Calculated properties

[GGA-PBEsol] cubic RuH(110) surface (Fm-3m), thickness t = 11.2 Å: work function Φ = 4.45 eV
[DFT-LDA] tetragonal BaAl2Ge2(101) surface (I4/mmm), thickness t = 16.1 Å: work function Φ = 4.22 eV
[HSE12] In2Sn5 (Immm), (010) surface, 11.2 Å film: work function Φ = 4.14 eV
[HISS] tetragonal W3GeSi5(110) surface (I4mm), thickness t = 9.1 Å: work function Φ = 4.36 eV
[HSE06 hybrid DFT] MoNi8 (I4/mmm), (100) surface, 14.9 Å film (remark: doubtful: the cells may be in different spin or electronic states, so their differences needn't come from the stated change): work function Φ = 4.76 eV
[HSE06 hybrid DFT] CoNbGe2 (P4/nmm), (100) surface, 7.4 Å film: work function Φ = 4.42 eV
[optB88-vdW] Ca3ZnAl3Ge2 (P-62m), (10-10) surface, 6.0 Å film: work function Φ = 3.29 eV
[GGA-PBEsol] Hf4InC2Sb, (11-20) thin film, thickness ≈ 8 Å, indices referred to the ordered cell, Bi substituted for the outermost Sb: work function Φ = 3.71 eV
[r2SCAN meta-GGA] tetragonal Sc2Ti2Sn2O(100) surface (I4/mmm), thickness t = 8.2 Å: work function Φ = 3.66 eV
[HSE06 hybrid DFT] BaAg3In, (100) film, about 8 Å thick: work function Φ = 3.49 eV
[r2SCAN meta-GGA] orthorhombic Ta11Ru(001) surface (Immm), thickness t = 13.7 Å: work function Φ = 4.83 eV
[GGA-PBEsol] CaMgAu2, (10-10) thin film, thickness ≈ 9 Å, indices referred to the ordered cell, Cu substituted for the outermost Au: work function Φ = 3.15 eV
[HSE06 hybrid DFT] trigonal MnIr3Al2(10-10) surface (P-3m1), thickness t = 3.7 Å (remark: doubtful): work function Φ = 4.60 eV
[HISS+SOC] rhombohedral BaPtGa2(11-20) surface (R-3m), thickness t = 6.4 Å: work function Φ = 3.40 eV
[r2SCAN meta-GGA] tetragonal U3Si(101) surface, thickness t = 7.3 Å: work function Φ = 3.35 eV
[r2SCAN+SOC] RhIn2 (Fm-3m), (111) surface, 7.2 Å film: work function Φ = 4.22 eV
[r2SCAN meta-GGA] δ-Pd2Al3 (P-3m1), (10-10) surface, 14.6 Å film: work function Φ = 4.55 eV
[r2SCAN meta-GGA] hexagonal Mg2Eu(10-10) surface (P6_3/mmc), thickness t = 16.2 Å: work function Φ = 2.88 eV
[HSE06 hybrid DFT] monoclinic NiAuZn3(010) surface (P2_1/m), thickness t = 3.7 Å: work function Φ = 3.67 eV
[GGA-PBEsol] rhombohedral BaNiCu2(11-20) surface (R3m), thickness t = 10.4 Å: work function Φ = 2.92 eV
[HSE03] monoclinic CoPd2(001) surface (C2/m), thickness t = 17.8 Å: work function Φ = 4.60 eV
[HSE06 hybrid DFT] GdTe3, I-on-Te substitution (6-fold site) in a sheet, 1 out of 24 (remark: doubtful): work function Φ = 4.99 eV
[r2SCAN meta-GGA] Nb2Co3Sn, (10-10) thin film, approximately 9 Å thick, indexed in the unit cell of the ordered structure: work function Φ = 4.23 eV
[GGA-PBEsol] trigonal Hf2CoCuGe2(11-20) surface (P3m1), thickness t = 4.1 Å: work function Φ = 4.40 eV
[GGA-PBEsol] CeSb (Fm-3m), (110) surface, 11.1 Å film: work function Φ = 3.33 eV
[r2SCAN+D3(BJ)] MgZnGa (P-6m2), (11-20) surface, 13.0 Å film: work function Φ = 4.23 eV
[r2SCAN meta-GGA] cubic ZrCu2Ga(110) surface (Fm-3m), thickness t = 8.7 Å: work function Φ = 4.51 eV
[r2SCAN+SOC] monoclinic Pd5Ag2(001) surface (C2/c), thickness t = 10.7 Å: work function Φ = 4.69 eV
[r2SCAN meta-GGA] tetragonal CaZrP(100) surface (P4/nmm), thickness t = 14.4 Å: work function Φ = 3.46 eV
[GGA-PBEsol] CaZrP2, (11-20) thin film, approximately 9 Å thick, indexed in the unit cell of the ordered structure: work function Φ = 3.95 eV
[r2SCAN meta-GGA] Hf3Zr3GaSb2 (P-62m), (10-10) surface, 13.0 Å film: work function Φ = 3.67 eV
[GGA-PBEsol] tetragonal TiNi5Cu2(100) surface (I4/mmm), thickness t = 9.0 Å: work function Φ = 4.73 eV